Simulation summary

AgGaS₂O₈ (space group No. 12) | r2SCAN meta-GGA (remark: doubtful: two programs disagree under PBEsol) | angle β between the conventional lattice vectors a and c: 91.58 deg